Simulation summary

Crystal & Case & Method & Remark & Result \\
\hline
β-Si3N4(0001) functionalized with 6.0 NH2 and 6.0 NH per square nanometer & reaction N-H* + AlMe2Cl → N-AlMe2* + HCl (first ligand exchange), 1.50 nm² cell & rev-vdW-DF2//r2SCAN+rVV10 & not checked against measurements & adsorption energy before reaction (negative if bound) -1.64 eV; reaction energy (from the separated reactants to the separated products) 0.29 eV; reaction energy (from the separated reactants to the separated products, at the best site found) 0.24 eV; reaction energy (from the separated reactants to the adsorbed products, before desorption) 0.03 eV; desorption energy of the gaseous product 0.26 eV \\
α-cristobalite SiO2(101) with 4.9 single silanols per nm² & reaction O-Ni(dmap)* + H2O → O-Ni(OH)* + Hdmap (co-reactant's ligand exchange; following O-H* + Ni(dmap)2 → O-Ni(dmap)* + Hdmap; the grafted Ni is bonded to one O of the surface; dmap = 1-dimethylamino-2-propoxo), 1.63 nm² cell & HSE06-D3(BJ)//r2SCAN+rVV10 & not checked against measurements; the reference surface isn't in its lowest form; the reference surface relaxed to a lower form & adsorption energy before reaction (negative if bound) -0.79 eV; reaction energy (from the separated reactants to the separated products) 1.19 eV; reaction energy (from the separated reactants to the adsorbed products, before desorption) -0.28 eV; desorption energy of the gaseous product 1.47 eV \\
hydrogen-terminated Ge(111) surface & reaction GaCH3(g) + H* → GaH(CH3)* (insertion in a surface bond) at a surface Ge atom, 1.25 nm² cell & r2SCAN+rVV10 & not checked against measurements & adsorption energy before reaction (negative if bound) -0.32 eV; reaction energy (from the separated reactants to the product) -1.52 eV \\
fluorinated α-Al2O3(0001), with 15.3 F per nm² & ligand transfer F* + Al(C2H5)3 → C2H5* + AlF(C2H5)2, which hands C2H5 to a top Al atom (originally bonded to 3 O and 3 F), 1.37 nm² cell & RPBE//r2SCAN+rVV10 & not checked against measurements & adsorption energy before reaction (negative if bound) 0.38 eV; reaction energy (from the separated reactants to the separated products, in the surface's lowest form found) 1.25 eV \\